Simulation summary

We ran a constant relaxation time in r2SCAN with spin-orbit coupling on rhombohedral aluminum tin telluride (AlSnTe) (R3̄m) (temperature: 600, doping: 20) and found that its n-type Seebeck coefficient S (CRTA, n = 10²⁰ cm⁻³, T = 600 K) is -175 μV/K and its constant-relaxation-time thermoelectric power for 10²⁰ holes/cm³ at 600 K is 63 μV/K.